crystal  system  functional  remark  result
atomic iodine adsorbed on IrAl(110) exposing both Al and Ir atoms  -  detailed balance with unit sticking on optB88-vdW//rev-vdW-DF2  the same calculation in rev-vdW-DF2 missed its lab check on binding energies  log10 k_des (s⁻¹) at 200 °C -15.9; log10 k_des (s⁻¹) at 300 °C -10.7; log10 k_des (s⁻¹) at 400 °C -7.0
the reaction MoH2* → MoH* + H* on Mo(110)  -  rev-vdW-DF2  this method missed its lab check  forward activation barrier from the adsorbed reactant 0.26 eV
w-ZnO:Be with Be at 8.33% of cation sites  (0001) film, +1% biaxial strain, one Zn44Be4O48 SQS  r2SCAN+rVV10  -  mass density 5.628 g/cm^3; effective polar phonon frequency normal to the c axis 414 cm-1; effective IR-active phonon frequency for E ∥ c 388 cm-1
a-InGaZnO4 (cooling rate 270 K/ps)  In atom (bonded to 6 O at 2.07 to 2.35 Å), defect-free, melt-quenched sample 1  LAK on r2SCAN geometries  such values missed their lab check, which had only other elements; a learned potential made the glass  ¹¹⁵In quadrupole coupling C_Q (eQV_zz/h) -294 MHz
gas-phase dissociative ionization e⁻ + ZnMe → Zn⁺ + CH3 + 2 e⁻  -  r2SCAN-D4//ωB97X-D3(BJ)  not checked against measurements  thermochemical threshold at 0 K 10.12 eV
hcp-Ru STGB (11-21)[1-100] with Ti solute  solute at the most compressed Ru site of the GB, 1 atom per 0.84 nm²  DFT (r2SCAN)  this method missed its lab check  E_seg relative to a substitutional site in bulk Ru (negative if bound) -0.13 eV
Al self-diffusion in bulk Al  -  DFT (r2SCAN)  this method missed its lab check  migration barrier of the Al vacancy 0.78 eV; migration barrier of the Al self-interstitial 0.14 eV
amorphous Ga-Zn oxide (Ga:Zn = 1:5)  Zn atom (neighbours O at 1.98, 2.00 and 2.06 Å; H at 1.67 Å; nearest metal Zn at 2.88 Å; 1.67 Å from the defect) at an O vacancy holding one H (charge -1; as H on metal; the missing O was bonded to 1 Ga and 2 Zn; nearest metals Zn at 1.8 Å, Zn at 2.1 Å, Zn at 2.7 Å, Zn at 2.7 Å and Ga at 2.9 Å)  DFT (r2SCAN)  not checked against measurements; a learned potential made the glass; metals trap two of the electrons, and in HSE06 such forms are almost never as stable as charge +1; without the cell's charged background, about 0.2 eV higher per unit of positive charge; with the core hole its sign may differ  Zn 1s binding energy shift without final-state effects, relative to the Zn average in the defect-free film 0.19 eV; initial-state Zn 1s core-level binding energy shift relative to the same atom in the defect-free structure 0.74 eV
4H-CSi  B_{Si}–C_{i} complex, 4H polytype, charge 0, Cs symmetry, local vibrational mode: the 4th highest of 5, mostly of atoms other than the defect's C and B, in a phonon gap  DFT (r2SCAN)  -  fractional contribution to the mode's kinetic energy from one C neighbor 1.52 Å from the defect C (top contributor of 2 such neighbors) 0.50; E_kin(atom)/E_kin(mode) for C at 1.52 Å from the defect C (smaller ratio of 2 such atoms) 0.04
amorphous Si28B6P4O75 (BPSG, 3 B : 2 P : 14 Si)  reaction P=O + HF → P(F)-OH of one molecule with one P=O bond, at one 1.45 Å bond picked for a low transition state, with the attacked P bonded to 4 O, and the double bond's O to 1 P, with the molecule beside it, before it reacts  r2SCAN+rVV10  the glass is a bond-switching model  atoms-in-molecules (AIM) charge on the P undergoing attack 3.78 e; partial charge on the double bond's oxygen from Bader analysis -1.47 e; Bader charge on the F atom of the molecule -0.81 e; Bader effective charge of the H atom that undergoes transfer 0.75 e
hydroxylated anatase TiO2(001) with 4.7 terminal OH/nm²  reaction O-H* + AlMe3 → O-AlMe2* + CH4 (first ligand exchange), 1.28 nm² surface cell  HSE06-D3(BJ)//r2SCAN+rVV10  not checked against measurements  ΔE_ads before reaction (negative if bound) -1.48 eV; reaction energy ΔE, separated reactants → separated products, at the most favorable site found -2.97 eV
zincblende GeSi  B_{Ge}–P_{Si} complex, an ordered alloy, charge 0, atom: Ge with 3 Si at 2.41 to 2.43 Å and 1 P at 2.43 Å, 2.4 Å from the defect  r2SCAN ΔSCF  such values missed their lab check; one k-point can split like atoms by about 0.3 eV  Ge 2p BE shift vs. pristine crystal 0.40 eV; initial-state component of the germanium 2p XPS chemical shift, referenced to the defect-free host 0.39 eV; ΔEB(Ge 2p) due to final-state effects (vs. the pristine host) 0.01 eV